Calculated properties

| Formula | Symmetry | Case | Method | Remark | VBM depth below vacuum [eV] |
|---|---|---|---|---|---|
| InCaBr3 | Cmcm | (0 1 0) surface | r2SCAN+rVV10 | - | 5.91 |
| SnTi3O8 | Immm | (0 1 0) surface | r2SCAN | - | 8.00 |
| Sc3BO6 | Pnma | (0 2 1) surface | r2SCAN | - | 7.08 |
| CuGa3As2Se2 | P-4m2 | (001) surface | r2SCAN+rVV10 | - | 5.80 |
| PdErP | Pnma | (2 1 0) surface | r2SCAN | 4f levels left out | 3.81 |
| Ga4K2O7 | P-31m | (10-10) surface | r2SCAN+rVV10 | - | 5.23 |
| Cu2AgPSe4 | I-42m | (0 0 1) surface | r2SCAN | - | 5.04 |
| triclinic bismuth niobate | - | (0 0 1) surface | r2SCAN | - | 7.06 |
| CdHg3Te4 | P-43m | (1 0 0) surface | r2SCAN+rVV10 | - | 5.36 |
| CdMg2TeSe2 | P6_3mc | (10-10) surface | r2SCAN+rVV10 | - | 5.47 |
| Ni4CdO8 | R-3m | (01-18) surface | r2SCAN | - | 6.37 |
| Sc2TeS2 | Immm | (011) surface | r2SCAN+rVV10 | - | 5.76 |
| Li2PdO3 | C2/m | (001) surface | r2SCAN | - | 3.83 |
| PbBiO5As | C2/m | (1 1 -1) surface | r2SCAN | - | 5.24 |
| Ho2CF2 | P-3m1 | (0001) surface | r2SCAN+rVV10 | 4f levels left out | 4.07 |
| ScInP2O8 | C2/m | (1 1 -2) surface | r2SCAN | - | 7.80 |